DFT results

monoclinic ZrO2, complex of a La-for-Zr substitution and a N-for-O substitution, charge +3, spin 1/2, on the O site with 3 Zr at a mean 2.09 Å, about C1 symmetry, nucleus: Zr with 7 O at 2.04 to 2.31 Å, 3.08 Å from the atom with the most spin by PBEsol on HSE06 geometries → CQ(⁹¹Zr) -35.0 MHz, ∫(ρ↑ − ρ↓) dV over the atom's Voronoi cell 0.014 electrons
ordered Hf0.5Zr0.5O2 in Pc, complex of a W-for-Hf substitution and H in an interstitial position, polar orthorhombic phase, Hf and Zr in alternate (001) planes, charge -2, spin 1/2, about C1 symmetry, nucleus: Zr with 7 O at 2.05 to 2.22 Å, 3.44 Å from the atom with the most spin by HSE06 (remark: not checked against measurements) → CQ(⁹¹Zr) -14.1 MHz, quadrupolar asymmetry parameter ηQ 0.29
cubic diamond (C), Zr at a substitutional site, charge -1, spin 1/2, about D2d symmetry, nucleus: Zr with 12 C at 1.93 to 2.60 Å, part of the defect and with the most spin by PBEsol on HSE06 geometries (remark: not checked against measurements) → CQ(⁹¹Zr) -18.6 MHz
wurtzite AlN in P6_3mc, complex of a Zr-for-Al substitution and a N vacancy, charge +1, spin 1/2, about Cs symmetry, nucleus: Zr with 4 N at 2.04 to 2.79 Å, part of the defect and with the most spin by r2SCAN on HSE06 geometries (remark: not checked against measurements) → CQ(⁹¹Zr) -26.7 MHz
alpha-Al2O3 in R-3c, Ca on Al's site next to Zr on Al's site, charge -1, spin 1/2, about C3 symmetry, nucleus: Zr with 6 O at 2.07 to 2.14 Å, part of the defect and with the most spin by r2SCAN on HSE06 geometries (remark: not checked against measurements) → CQ(⁹¹Zr) 9.93 MHz
HfO2 in Pca21, Y on Hf's site next to Zr on Hf's site, charge +1, spin 1, about C1 symmetry, nucleus: Zr with 7 O at 2.03 to 2.26 Å, part of the defect, 4.37 Å from the atom with the most spin by DD-PBE0 on HSE06 geometries (remark: the electron may be partly the host's own) → CQ(⁹¹Zr) -17.0 MHz, ∫(ρ↑ − ρ↓) dV over the atom's Voronoi cell 0.000 electrons
hexagonal La2O3 in P-3m1, Al on La's site next to Zr on La's site, charge 0, spin 1/2, about Cs symmetry, nucleus: Zr with 5 O at 2.05 to 2.34 Å and 1 Al at 3.12 Å, part of the defect and with the most spin by r2SCAN on HSE06 geometries (remark: not checked against measurements; this charge is never the stable one) → CQ(⁹¹Zr) -72.6 MHz
zinc-blende GaP in F-43m, Zr-for-Ga substitution, charge -1, spin 1, about Td symmetry, nucleus: Zr with 4 P at 2.51 to 2.52 Å, part of the defect and with the most spin by DD-PBE0 on HSE06 geometries (remark: not checked against measurements; a mean over unlike nuclei or directions) → CQ(⁹¹Zr) 0.00 MHz